intermetallic MnFe5Al6 (#123), +3.38% shear strain between [110] and [001] / PBEsol / magnetic moment: 0.4 μB/atom
LaCoO3 (Imma), at 3 GPa / HSE06 / magnetic moment: 0.0 μB/atom [lab value: LaCoO3 (phase not stated): saturation moment per atom 0.14 μB (epitaxial film under tensile strain)]
magnesium vanadium oxide (MgV2O5) (#63), at 6 GPa / PBEsol / magnetic moment: 0.2 μB/atom
calcium manganese iodide (Ca2MnI6) (#162), at 0.5 GPa / rMGGAC / magnetic moment: 0.6 μB/atom
manganese iron germanide (MnFeGe2) (#123) / PBEsol+SOC / magnetic moment: 0.2 μB/atom
intermetallic MgTaCo4Ga2 (#123), +2.25% uniaxial strain along [110] / PBEsol+SOC / magnetic moment: 0.1 μB/atom
intermetallic Co5Ir2 (#12) / PBEsol / magnetic moment: 0.7 μB/atom
MnK2GeF6 (#148), spins up-up-down / r2SCAN50 / magnetic moment: 0.2 μB/atom